Li2(BH4)(NH2) [R-3], (01-12) surface plane, top layer H (out of HN), then a half-occupied layer of H, H, N (out of HN) and LiH4
functional: r2SCAN meta-GGA
surface formation energy: 0.15 J/m2

CaLaBiFeO6(010) slab [Pc], top layer O, then O and CaO
functional: r2SCAN meta-GGA
outward relaxation of surface O atoms relative to the slab center: -0.35 Å

Na3SmBr6 [R-3], missing bromine atom
functional: r²SCAN+rVV10 with HSE06 band edges
remark: 4f levels left out
ε(+/0) − Ev: 4.33 eV
Ec − ε(+/0): 1.26 eV
ε(0/-) − Ev: 5.12 eV
Ec − ε(0/-): 0.47 eV

ordered Ba1.5Sr0.5ZnWO6 [R3m], lanthanum-for-barium substitution, Wyckoff position 3a (0, 0, 0.5)
functional: r²SCAN with HSE06 band edges
remark: further charges may be stable
emission FWHM at 300 K for hole capture in charge state 0: 0.66 eV

NiPt8 [I4/mmm], (100) surface, ending in half a plane of NiPt2 over 3 Pt
functional: r2SCAN meta-GGA
outward relaxation of surface Ni atoms relative to the slab center: -0.34 Å
outward relaxation of surface Pt atoms relative to the slab center: -0.25 Å

MgGa2SiN4 [I-42m], missing magnesium atom
functional: r²SCAN with HSE06 band edges
remark: further charges may be stable
emission FWHM at 300 K for electron capture in charge state -1: 0.56 eV

SbPO4 [P21/m], (001) surface, ending in Sb over 2 O, from the bulk band edges
functional: r²SCAN+rVV10
IP: 6.41 eV

ordered BaSe0.5S0.5 [R-3m], potassium-for-barium substitution
functional: r²SCAN+rVV10 with HSE06 band edges
remark: further charges may be stable
emission FWHM at 300 K for electron capture in charge state 0: 0.35 eV

BaCr(PO4)2 [C2/m], (100) surface, ending in O over O, from the bulk band edges
functional: HSE06 hybrid DFT
electron affinity: 6.41 eV

3R-CuRhO2, dysprosium-for-copper substitution, Δμ at the growth limit of lowest defect ΔHf
functional: r²SCAN with HSE06 band edges
remark: further charges may be stable
defect formation enthalpy with the Fermi energy at midgap: 4.24 eV

TiMnIrGe [F-43m], (111) surface, ending in Ti over Ir, from the bulk band edges
functional: r2SCAN meta-GGA
electron affinity: 2.85 eV

BaBi2O4 [C2/m], tin-for-bismuth substitution, 4i site at (0.43, 0, 0.74)
functional: r²SCAN+rVV10 with HSE06 band edges
zero-phonon line (ZPL) for hole capture at q = -1: 1.87 eV
Franck–Condon shift for hole capture at charge -1: 0.76 eV
mean energy of the phonons coupled to hole capture by a centre of charge -1: 39 meV
lower limit of the Huang-Rhys parameter for hole capture at q = -1: 19.4
classical nonradiative hole-trapping barrier (defect charge -1 before capture): 0.40 eV
emission peak energy for radiative hole capture in charge state -1: 1.11 eV